Computed values

Ba<sub>2</sub>Sr<sub>2</sub>CuPdO<sub>4</sub>Se<sub>2</sub> (No. 119) by MACE-MPA-0 (machine-learned potential) (remark: doubtful: the cell and its end members may not have kept one structure) → mixing enthalpy with respect to I4/mmm BaSrCuO<sub>2</sub>Se and I4/mmm BaSrPdO<sub>2</sub>Se -22.53 meV per atom